* monoclinic In3AgAu6 (#11), (010) surface plane, film thickness 4.6 Å: HSE06 (remark: doubtful) work function 4.38 eV
* orthorhombic Al4Au3Ca2Si2 (#65), (110) surface plane, film thickness 8.1 Å: PBEsol work function 4.13 eV
* UReB4 (Cmmm), (010) surface, 9.3 Å film: PBEsol work function 3.21 eV
* In2Hf, (001) thin film, ≈13 Å thick, In → Al substitution at the outermost In sites: PBEsol work function 4.04 eV
* CsBiN (C2/m), (010) surface, 8.1 Å film: r2SCAN work function 2.33 eV
* tetragonal Zn5Ag4 (#139), (100) surface plane, film thickness 8.2 Å: HSE06 work function 4.04 eV
* Ti2Ge (P4/nmm), (001) surface, 14.2 Å film: optB88-vdW work function 3.92 eV
* YScCu (P4/nmm), (101) surface, 11.1 Å film: HSE06 work function 2.79 eV
* rhombohedral Ni3PdCo (#160), (11-20) surface plane, film thickness 7.6 Å: r2SCAN work function 4.37 eV
* monoclinic Fe4Mn3 (#12), (110) surface plane, film thickness 7.6 Å: PBEsol work function 4.72 eV
* orthorhombic SnPd5 (#67), (110) surface plane, film thickness 9.1 Å: BEEF-vdW work function 5.14 eV
* cubic GaInAgLa (#216), (110) surface plane, film thickness 7.5 Å: HSE12+SOC (remark: doubtful) work function 3.84 eV
* orthorhombic Mo6W5Ta (#71), (001) surface plane, film thickness 20.1 Å: vdW-DF3-opt2 work function 4.87 eV
* tetragonal SnRuSc2 (#123), (110) surface plane, film thickness 6.8 Å: HSE06 work function 3.99 eV
* IrTiSc, (001) thin film, ca. 8 Å thick, in the ordered crystal's own setting, outermost Sc sites occupied by La: HSEsol (remark: doubtful) work function 2.56 eV
* rhombohedral Al4Ni2Co (#166), (0001) surface plane, film thickness 6.5 Å: vdW-DF-cx work function 4.31 eV